{"compound": "A15 V3Pd", "space_group": "Pm-3n", "system": "Sn substituting for V, 1 in 24", "method": "PET-OMat-S (machine-learned potential)", "substitution energy [eV]": 0.07}
{"compound": "Fe11Si", "space_group": "C2/m, no. 12", "system": "Co_Fe center (site 1 of 5), 1 in 33", "method": "PBEsol", "density of states within about 0.4 eV of the Fermi level [states/eV per atom]": 0.889, "spin polarisation near the Fermi level [%]": 13.78, "net spin moment of the cell [μB]": 67.35, "largest spin moment on one atom [μB]": 2.389}
{"compound": "Hf12IrPt3", "space_group": "Fm-3", "method": "r2SCAN", "density of states within about 0.4 eV of the Fermi level [states/eV per atom]": 1.013, "energy of mixing from Hf3Pt and Hf3Ir in the Pm-3n structure [meV/atom]": 0.302}
{"compound": "(11-20)-oriented Nb2VWC3 surface", "space_group": "R3m, no. 160", "system": "6.1 Å film", "method": "HSE06", "density of states within about 0.2 eV of the Fermi level [states/eV per atom]": 0.343}
{"compound": "Ca2TeF2", "space_group": "I4/mmm, no. 139", "system": "Na_Ca center, 1 in 10", "method": "MACE-MPA-0 (machine-learned potential)", "substitution energy [eV]": 1.56}
{"compound": "Cu3Au-type PdCu3", "method": "HISS", "density of states within about 0.4 eV of the Fermi level [states/eV per atom]": 0.228}
{"compound": "Cs3ClBr2", "space_group": "P-3m1, no. 164", "method": "PBEsol", "energy of formation [eV per atom]": -1.94}
{"compound": "(110)-oriented V5Sb4 surface", "space_group": "I4/m, no. 87", "system": "20.7 Å film", "method": "optPBE-vdW", "work function [eV]": 4.50}